Calculated properties

LuY2La3O9 (P3m1, trigonal), point defect N_{O} (next to 2 La, 1 Lu and 1 Y), x_N = 3.7% by DFT-PBEsol → net spin moment of the cell 1 μB, largest spin moment on one atom 0.683 μB
MnCu4Si2S7 (P1, triclinic), point defect V_{S} (q = 0) (site 2 of 4), 28-atom supercell by HLE17 → net spin moment of the cell 9.998 μB, largest spin moment on one atom 4.495 μB
2H-indium(III) arsenide, point defect Ta_{In}, x_Ta = 4.17% by DFT (r2SCAN) (remark: doubtful: the moment doesn't fit the electron count, so bands are partly filled on this k-mesh) → net spin moment of the cell 1.75 μB, largest spin moment on one atom 0.943 μB
BPSe4 (P222, orthorhombic), point defect As_{Se} (site 1 of 2), 1 out of 32 by vdW-DF-C09 → net spin moment of the cell 0.997 μB, largest spin moment on one atom 0.207 μB
Li4HF3 (Pm-3m), O substituting for F, 1 in 12 by B3PW91 → net spin moment of the cell 1 μB
Ti2ZrBa3O9 (Amm2, orthorhombic), point defect V_{Ba} (q = 0) (site 2 of 2), 30-atom supercell by DFT-PBEsol (remark: doubtful: the moment doesn't fit the electron count, so bands are partly filled on this k-mesh) → net spin moment of the cell 1.268 μB, largest spin moment on one atom 0.204 μB
HfV2MoO10 (Pmn21), Ti substituting for V (site 2 of 2), 1 in 4 by TASK (remark: doubtful) → net spin moment of the cell 1 μB
W2Se3Te (Pmm2), Bi substituting for W (site 1 of 4), 1 in 8 by DFT (LDA) (remark: doubtful) → net spin moment of the cell 0.191 μB, largest spin moment on one atom 0.036 μB
RhNiF6 (R-3, rhombohedral), point defect Pt_{Ni}, 1 out of 4 by MVS → net spin moment of the cell 8 μB, largest spin moment on one atom 1.880 μB
VZr2NaF11 (C2/m, monoclinic), point defect Mo_{V}, 1 out of 4 by DFT (r2SCAN) → net spin moment of the cell 11 μB, largest spin moment on one atom 2.403 μB
thortveitite (Sc2Si2O7) (C2/m), Pb substituting for Sc, 16.7% Pb by r2SCAN-L → net spin moment of the cell 1 μB, largest spin moment on one atom 0.272 μB
chalcopyrite silver aluminum disulfide, point defect Rh_{Al}, 1 out of 8 by DFT (LDA) → net spin moment of the cell 2 μB, largest spin moment on one atom 1.022 μB
monocalcium aluminate (P21/m, monoclinic), point defect Zr_{Al} (site 2 of 2), 1 out of 8 by DFT (r2SCAN) → net spin moment of the cell 1 μB
PbBrI (R-3m, rhombohedral), point defect Te_{I}, 1 out of 8 by DFT (LDA) (remark: doubtful: the moment doesn't fit the electron count, so bands are partly filled on this k-mesh) → net spin moment of the cell 0.788 μB, largest spin moment on one atom 0.177 μB
NpOSe (P4/nmm, tetragonal), point defect Sb_{Se}, 1 out of 8 by HISS → net spin moment of the cell 26.51 μB, largest spin moment on one atom 3.224 μB
In2Rb4S5 (P-1, triclinic), point defect N_{S} (site 3 of 5), x_N = 10% by PBEsol+D3(BJ) → net spin moment of the cell 1 μB, largest spin moment on one atom 0.904 μB